DFT results

With r²SCAN, we obtain for TiAgCuAl [F$\bar{4}$3m, cubic] a mass density of 6.822 g/cm3, a mean nearest-neighbor separation of 2.690 Å, a cell parameter a of 6.213 Å and a mean distance between the titanium site and the 8 closest atoms of 2.690 Å.